stannite-type Cu2ZnSiTe4 (temperature: 300, mass of: Zn, mass: 200.0) was studied in Boltzmann equation in r2SCAN, with Zn's mass set to 200, where its mean lattice thermal conductivity at 300 K by the Boltzmann equation in r2SCAN, with one element's mass changed equals 5.50 W/(m K), its lattice thermal conductivity in its best direction at 300 K by the Boltzmann equation in r2SCAN, with one element's mass changed equals 5.74 W/(m K), its lattice thermal conductivity in its worst direction at 300 K by the Boltzmann equation in r2SCAN, with one element's mass changed equals 5.02 W/(m K), its ratio of the best direction's lattice thermal conductivity to the worst's at 300 K by the Boltzmann equation in r2SCAN, with one element's mass changed equals 1.14, its mean lattice thermal conductivity with one isotope of each element at 300 K by the Boltzmann equation in r2SCAN, with one element's mass changed equals 5.68 W/(m K) and its mean width of the phonons, as a share of their frequency, at 300 K by the Boltzmann equation in r2SCAN, with one element's mass changed equals 1.49 %.

CaGaP (Pnma, orthorhombic) was studied in r²SCAN, where its volume equals 21.7 Å³/atom.

Within r2SCAN+U, NiTeO4 (P2_1/c, monoclinic) is found to have a highest vibration at Γ, without the longitudinal shift of 767 cm⁻¹, a share of the strongest infrared line in the strength of all of 16 %, a strength of the strongest infrared line of 629 km/mol per formula unit and a strength per volume of all the infrared lines of 60.81 km/mol per Å³.

Cd2P2Se6 (R-3, rhombohedral) was studied in HSE, where its theoretical least direct gap equals 2.43 eV.

Dion–Jacobson RbSr2Nb3O10 was studied in r²SCAN, where its bulk modulus equals 100 GPa.

The (116) surface of TiIr3Al2 (P4/mmm) was studied in r²SCAN, where its work function equals 4.38 eV.

a (111)-oriented V4Si2C surface (Pbam, orthorhombic) was studied in r²SCAN, where its work function equals 3.88 eV.

Within r2SCAN+rVV10, Ca4YO(BO3)3 (Cm, monoclinic) is found to have a density of 3.33 g/cm³, an energy above competing phases of 5 meV/atom and a cohesive energy of 6.63 eV/atom. When it is measured, the density is 3.31 g/cm³ (single crystal).

Ti8CN3 (C2/m, monoclinic) was studied in r²SCAN (remark: the magnetic order is undecided), where its net moment equals 0.19 μB/atom.

Within G0W0 from r2SCAN, Nb4H3Se2S6 (P-6m2, hexagonal) is found to have a narrowing of the bands at the Fermi level by G0W0 from r2SCAN of -22 %, an occupied bandwidth by G0W0 from r2SCAN of 5.81 eV and a quasiparticle weight Z at the Fermi level by G0W0 from r2SCAN of 0.681.

ScIn3S6 (R3) was studied in r2SCAN+rVV10, where its lattice thermal conductivity along a at 300 K by the Boltzmann equation in r2SCAN equals 2.83 W/(m K), its lattice thermal conductivity along b at 300 K by the Boltzmann equation in r2SCAN equals 2.83 W/(m K), its lattice thermal conductivity along c at 300 K by the Boltzmann equation in r2SCAN equals 3.36 W/(m K), its free path beyond which half of the heat is carried at 300 K by the Boltzmann equation in r2SCAN equals 62.2 nm, its mean lattice thermal conductivity with one isotope of each element at 300 K by the Boltzmann equation in r2SCAN equals 3.01 W/(m K) and its share of the heat-carrying phonons' scattering that is by four-phonon collisions at 300 K by the Boltzmann equation in r2SCAN equals 7.0 %.

L21 Ni2MnIn was studied in r²SCAN, where its density equals 8.70 g/cm³, its energy above competing phases equals 52 meV/atom, its cohesive energy equals 3.93 eV/atom and its states at Fermi level equals 0.85 per eV per atom.

Within r²SCAN, Sc4Ga2O (I4/mmm) is found to have a shear modulus of 60 GPa and a Young's modulus of 149 GPa.

Within r²SCAN, SrRhAs2 (Cmcm) is found to have a highest vibration at Γ, without the longitudinal shift of 230 cm⁻¹, a lowest optical vibration of 66 cm⁻¹ and a root-mean-square frequency of the vibrations of 143.6 cm⁻¹.

Within r²SCAN, Er2Pd3Ga5 (Cmc2_1, orthorhombic) is found to have a density of 9.45 g/cm³, an energy above competing phases of 31 meV/atom and a states at Fermi level of 0.37 per eV per atom.

Within r²SCAN, a (311)-oriented FeAl2O4 surface (Fd-3m, cubic) (remark: may be polar) is found to have a surface energy of 1.61 J/m2.

Within r²SCAN, cotunnite TiO2 is found to have an energy of formation of -3.06 eV/atom. Experimentally, TiO2 (phase not stated) has a formation enthalpy of -944.7 kJ/mol (298 K).

Y6Tl2C (Fm-3m, cubic) was studied in r²SCAN, where its volume equals 26.1 Å³/atom.

Within r²SCAN, a (401)-oriented Sr2Ni surface (C2/m, monoclinic) is found to have a work function of 2.56 eV.

Within HSE, Gd2ScNbO7 (Imma) is found to have a theoretical least direct gap of 4.20 eV.

Within r2SCAN+rVV10, from the elastic constants, HgAl2S4 (Fd-3m) is found to have a longitudinal sound speed of a polycrystal of 5.41 km/s, a shear sound speed of a polycrystal of 2.73 km/s and a Debye temperature from the elastic constants of 331 K.

Within r2SCAN+rVV10, ZrSb (P213) is found to have a theoretical band gap of 0.00 eV.

MnSn3 (P-1) was studied in r²SCAN, where its bulk modulus equals 45 GPa.

ordered Ga0.75Al0.25Sb (P-43m, cubic) (temperature: 300, mass of: Al, mass: 69.7) was studied in Boltzmann equation in r2SCAN, with Al's mass set to 69.7, where its mean lattice thermal conductivity at 300 K by the Boltzmann equation in r2SCAN, with one element's mass changed equals 38.43 W/(m K), its lattice thermal conductivity in its best direction at 300 K by the Boltzmann equation in r2SCAN, with one element's mass changed equals 38.43 W/(m K), its lattice thermal conductivity in its worst direction at 300 K by the Boltzmann equation in r2SCAN, with one element's mass changed equals 38.43 W/(m K), its ratio of the best direction's lattice thermal conductivity to the worst's at 300 K by the Boltzmann equation in r2SCAN, with one element's mass changed equals 1.00, its mean lattice thermal conductivity with one isotope of each element at 300 K by the Boltzmann equation in r2SCAN, with one element's mass changed equals 39.18 W/(m K) and its mean width of the phonons, as a share of their frequency, at 300 K by the Boltzmann equation in r2SCAN, with one element's mass changed equals 0.49 %.